Formula; Space group; Theory; Remark; Result; measured
Fm-3m BaTe (100)/Cmcm Ta3N5 (001); -; r2SCAN+rVV10 with HSE06 band edges; -; "valence offset (film less substrate) 0.858 eV; conduction offset (film less substrate) 0.666 eV"; -
I4/mcm TiSb2 (112) deposited on P63mc AlN (0001)A, fit 3; -; r2SCAN+rVV10; -; "shortest distance across 1.83 Å; interface dipole 0.00564 eV"; -
P6/mmm MgB2(10-11) on Fm-3m CaO(100); -; r2SCAN+rVV10; -; "shortest distance across 1.50 Å; interface dipole 1.75 eV"; -
I41/a CaMoO4 (001)/P42/nmc ZrO2 (001); -; r2SCAN+rVV10 with HSE06 band edges; -; "valence offset (film less substrate) -0.331 eV; conduction offset (film less substrate) -1.20 eV"; -
Gd3Si5/Ge (001); -; r2SCAN; -; interface energy -0.212 J/m²; -
I-42d CuAlS2 (110) deposited on Pm-3m LaAlO3 (110); -; r2SCAN+rVV10; -; "work of separation 1.55 J/m²; shortest distance across 1.77 Å; interface dipole 1.81 eV"; -
NiAs/InGaAs2 (110); -; r2SCAN; -; interface energy 0.817 J/m²; -
P63mc ZnO (11-20)/C2/m As2Te3 (001), fit 2; -; r2SCAN+rVV10 with HSE06 band edges; -; "valence offset (film less substrate) -1.79 eV; conduction offset (film less substrate) 0.0709 eV"; -
Pnma TlAgTe(001) on R-3c Ga2O3(0001); -; r2SCAN+rVV10 with HSE06 band edges; -; "valence offset (film less substrate) 2.53 eV; conduction offset (film less substrate) -1.23 eV"; -
P3221 SiO2 (10-10)/Cmcm NaAlF4 (010); -; r2SCAN+rVV10 with HSE06 band edges; -; "valence offset (film less substrate) 1.72 eV; conduction offset (film less substrate) 0.295 eV"; -
CdSe/Hg0.25Cd0.5625Mg0.1875Se, (001) orientation, at the in-plane lattice constant of Zn0.125Cd0.875Se; -; HSE06+SOC; -; "electron barrier from the first layer into the second -0.114 eV; hole barrier from the first layer into the second -0.00880 eV; calculated first layer's gap 1.37 eV; calculated second layer's gap 1.25 eV"; -
monolayer MoS2 on NbSe2; -; r2SCAN+rVV10; -; "unrelaxed work of separation 0.306 J/m²; spacing 3.35 Å; work function of the contact 5.79 eV; change of vacuum level on adding the sheet -0.157 eV"; -
Gd/BP (110); -; r2SCAN with HSE06 band edges; "this method failed a lab check: a barrier's change between two contacts on one III–V crystal; this method failed a lab check: a barrier's change between two nitrides or other such compounds on Si or Ge; 4f levels left out"; "electron barrier 1.46 eV; hole barrier 0.487 eV"; -
BeGeN2; Pna21, orthorhombic; r2SCAN+rVV10; -; "work of adhesion to Ag(111) by r2SCAN+rVV10 1.49 J/m²; energy of the interface with Ag(111) by r2SCAN+rVV10 1.63 J/m²; wetting ratio with Ag(111) by r2SCAN+rVV10 0.64"; -
ReTi2N; R-3m, rhombohedral; r2SCAN; -; "density 9.82 g/cm³; energy above competing phases 139 meV/atom; cohesive energy 6.51 eV/atom; states at Fermi level 0.35 per eV per atom"; -
Pm-3m TaIr3(111) on R-3c LaAlO3(0001), fit 3; -; r2SCAN+rVV10; -; "shortest distance across 1.97 Å; interface dipole 2.20 eV"; -
Fm-3m RbCl(110) on Fddd Sc2Te3(001); -; r2SCAN+rVV10; -; "work of separation 0.511 J/m²; shortest distance across 2.44 Å; interface dipole -1.85 eV"; -
In0.875Ga0.125As0.875Sb0.125/Al0.5625Ga0.4375As0.4375Sb0.5625 on InP(001); -; HSE06+SOC; -; "electron barrier from the first layer into the second 1.19 eV; hole barrier from the first layer into the second 0.0682 eV; calculated first layer's gap 0.195 eV; calculated second layer's gap 1.45 eV"; -
I41/amd TiO2 (101)/P21/m HfSe3 (001); -; r2SCAN+rVV10 with HSE06 band edges; -; "valence offset (film less substrate) -2.60 eV; conduction offset (film less substrate) 0.163 eV"; -
P6/mmm YCu5 (10-10) deposited on Pmc21 AlGaN2 (010) [wurtzite (10-10)]; -; r2SCAN+rVV10; this method failed a lab check: work of separation; work of separation 2.53 J/m²; -
ZrN (100)/GaSe monolayer; -; r2SCAN+rVV10; the sheet didn't stay whole; "unrelaxed work of separation 1.22 J/m²; spacing 2.89 Å; work function of the contact 2.20 eV; change of vacuum level on adding the sheet 1.66 eV"; -
R-3m Ba3P2O8 (0001)/R-3m Ba3V2O8 (0001); -; r2SCAN+rVV10 with HSE06 band edges; -; "valence offset (film less substrate) -0.00121 eV; conduction offset (film less substrate) 1.72 eV"; -
Pnma Co2Si(001) on P42/mnm ZnSb2O6(100); -; r2SCAN+rVV10 with HSE06 band edges; this method failed a lab check: a barrier's change between two metals on one substrate; "electron barrier -0.524 eV; hole barrier 3.34 eV"; -
Fm-3m SrO (100)/Pnma Sb2S3 (100); -; r2SCAN+rVV10 with HSE06 band edges; -; "valence offset (film less substrate) -0.420 eV; conduction offset (film less substrate) 2.57 eV"; -
P-6m2 WN (10-10) deposited on P21/c ZrO2 (110); -; r2SCAN+rVV10; -; "shortest distance across 1.89 Å; interface dipole 1.85 eV"; -
F-43m ZnS(100) on Fm-3m MgSe(100); -; r2SCAN+rVV10 with HSE06 band edges; -; "valence offset (film less substrate) -0.184 eV; conduction offset (film less substrate) 0.683 eV"; -
AlCuSrSi2S7; P31, trigonal; r2SCAN; -; "shear modulus 16 GPa; Young's modulus 42 GPa"; -
rock-salt titanium monocarbide; Fm-3m, cubic; r2SCAN; -; energy of formation -1.0 eV per atom; formation enthalpy = -44.1 kcal/mol (298 K)
P63mc MgTe(11-20) on P-31m PbSb2O6(10-12); -; r2SCAN+rVV10 with HSE06 band edges; -; "valence offset (film less substrate) 1.64 eV; conduction offset (film less substrate) 1.54 eV"; -
Fm-3m NaF(100) on Fm-3m Cs2PtCl6(100); -; r2SCAN+rVV10 with HSE06 band edges; -; "valence offset (film less substrate) -2.24 eV; conduction offset (film less substrate) 3.44 eV"; -
Fm-3m Li2O (111) deposited on Pnma Zr3N4 (100); -; r2SCAN+rVV10; -; "work of separation 1.38 J/m²; shortest distance across 1.93 Å; interface dipole -2.17 eV"; -
F-43m ScPtSb(110) on F-43m SiC(100), fit 2; -; r2SCAN+rVV10 with HSE06 band edges; -; "valence offset (film less substrate) 1.51 eV; conduction offset (film less substrate) 0.0628 eV"; -